r2SCAN+SOC gives holes in calcium monophosphide (CaP) in P-62m, #189 (remark: The undoped crystal's own electrons and holes change the coefficient by 10 μV/K or more up to 10¹⁸ per cm³ at 600 K and up to 10¹⁹ at 900 K, and the second set's often at heavier doping and lower temperature too. Those values, of which some even have their sign reversed, hang on the gap, and on giving electrons and holes the same relaxation time. r2SCAN usually makes a gap too narrow. HSE06 gives these bands a gap of 0.97 eV) a thermoelectric power at 900 K and a carrier density of 1e+18 cm⁻³ of -49 μV K⁻¹, a thermoelectric power at 900 K and a carrier density of 1e+19 cm⁻³ of 314 μV K⁻¹, a thermoelectric power at 900 K and a carrier density of 1e+20 cm⁻³ of 232 μV K⁻¹ and a thermoelectric power at 900 K and a carrier density of 1e+21 cm⁻³ of 84 μV K⁻¹.

r2SCAN meta-GGA gives hexagonal divanadium nitride a single-axis rms displacement u_rms (V, 0 K) of 0.037 Å and a single-axis rms displacement u_rms (N, 0 K) of 0.048 Å.

r2SCAN meta-GGA predicts that pentatitanium trisilicide (Ti5Si3) in I4/mcm, #140 has a high-frequency edge of the phonon DOS of 458 cm⁻¹, an average phonon wavenumber of 264 cm⁻¹, a Debye temperature θD from the average phonon frequency of 506 K, a maximum phonon gap width Δω_max of 35 cm⁻¹, a zero-point energy of 49.0 meV per atom and an isochoric specific heat capacity (298 K) of 0.534 J g⁻¹ K⁻¹. In the lab, Ti5Si3 (P63/mcm) shows a Debye temperature of 506 K.

r2SCAN meta-GGA predicts that ordered ZnTe0.125Se0.875 in F-43m, #216 has an effective e33 along the optimum direction of 0.03 C m⁻², a largest longitudinal piezoelectric charge coefficient of 0.3 pC/N, a largest piezoelectric shear constant d of 0.6 pC/N, an absolute hydrostatic piezoelectric constant dh of 0.0 pC/N, a piezoelectric voltage constant g33 maximized over crystal orientation of 4.0 mV m/N and a highest thickness coupling coefficient k_t² of 0.0 %.

r2SCAN and HSE06 predicts that AgAuF7 in Pnma, #62 (remark: has imaginary modes) has an electronic contribution to the dielectric constant of 3.11, a lattice contribution to the permittivity ε_latt of 1.50, a refractive index of 1.76, an optical birefringence of 0.298, a sub-bandgap reflectance of 0.076 and an optical polarizability of 13.7 Å³ per formula unit.

r2SCAN meta-GGA predicts that O8SrTiV2 in C2/m, #12 has a formation energy from the elements of -2.96 eV atom⁻¹.

r2SCAN meta-GGA gives La2CuTiS5 in Cmc21 an isochoric specific heat capacity (298 K) of 0.376 J g⁻¹ K⁻¹.

r2SCAN+SOC gives CB electrons in tellurium dioxide (TeO2) in P-1, #2 a thermoelectric power at room temperature and a carrier density of 1e+18 cm⁻³ of -613 μV K⁻¹, a thermoelectric power at room temperature and a carrier density of 1e+19 cm⁻³ of -416 μV K⁻¹, a thermoelectric power at room temperature and a carrier density of 1e+20 cm⁻³ of -234 μV K⁻¹ and a thermoelectric power at room temperature and a carrier density of 1e+21 cm⁻³ of -87 μV K⁻¹.

r2SCAN meta-GGA predicts that F6LiTl3 in Fm-3m, #225 (remark: without LO-TO splitting) has a top zone-centre optical mode of 468 cm⁻¹.

HSE06+SOC predicts that ZrTi2Ni2Pd2As4 in Pm has a Seebeck coefficient along the maximum-conductivity direction at zero doping and T = 300 K of 1 μV K⁻¹, a Seebeck coefficient along the maximum-conductivity direction at zero doping and T = 600 K of 19 μV K⁻¹, a Seebeck coefficient along the maximum-conductivity direction at zero doping and T = 900 K of 32 μV K⁻¹, a thermoelectric power of the undoped crystal along its second-best conducting axis at room temperature of -13 μV K⁻¹, a thermoelectric power of the undoped crystal along its second-best conducting axis at 600 K of -32 μV K⁻¹ and a thermoelectric power of the undoped crystal along its second-best conducting axis at 900 K of -41 μV K⁻¹.

r2SCAN meta-GGA predicts that LaAlTeO6 in P-31c has an rms displacement of O along c at 298 K of 0.085 Å and a √⟨u_⊥c²⟩ of O at 298 K of 0.081 Å.

r2SCAN meta-GGA gives Rh5Ti3 in Pbam, #55 a Ti a-axis RMS displacement at 298 K of 0.073 Å, a u_rms(Ti) along b at 298 K of 0.072 Å, an rms displacement of Ti along c at 298 K of 0.070 Å, a Rh a-axis RMS displacement at 298 K of 0.071 Å, a u_rms(Rh) along b at 298 K of 0.070 Å and an rms displacement of Rh along c at 298 K of 0.068 Å.

HSE06+SOC predicts that B4Ir4La in P42/n, #86 has an intrinsic carrier concentration at room temperature of 3.4e+21 cm^-3, an intrinsic carrier concentration at 600 K of 3.5e+21 cm^-3 and an intrinsic carrier concentration at 900 K of 3.5e+21 cm^-3.

r2SCAN meta-GGA predicts that BaGe(AsO4)2 in C2/m has a high-frequency edge of the phonon DOS of 965 cm⁻¹, an ωLO,max at Γ of 965 cm⁻¹, an average phonon wavenumber of 405 cm⁻¹, a Debye temperature θD from the average phonon frequency of 777 K, a maximum phonon gap width Δω_max of 142 cm⁻¹ and a zero-point energy of 75.3 meV per atom.

r2SCAN+rVV10 gives RbS2Tm in R-3m, #166 a pressure dependence ∂νi/∂P of the highest-frequency vibration of 5.6 cm-1/GPa, a −∂ln ν/∂ln V for the topmost phonon mode of 1.01, a γ_min for phonon modes with ω ≥ 50 cm-1 of 1.01 and a bulk modulus (K) of 51 GPa.

r2SCAN+rVV10 and r2SCAN gives Cd2HgMgS4 in I-42m, #121 a square of the largest thickness-shear coupling factor k of 6.9 %, a maximum effective transverse piezoelectric coefficient e31,f of 0.45 C m⁻² and a maximum energy harvesting figure of merit of 2.3 GPa.